Computed values

Formula  System  Method  Remark  Shortest adsorbate–surface H–Cl distance (H of the adsorbate, Cl of the surface) [Å]  net Bader charge of the adsorbed molecule [e]
chlorinated (-111) face of monoclinic-phase HfO₂ with 2.3 singly coordinated and 6.9 bridging Cl ligands per nm²  tricarbonyl(trimethylenemethane)ruthenium adsorbed, 1.31 nm² of surface per supercell  r2SCAN+rVV10  includes the strain of a crowded layer  2.83  -0.01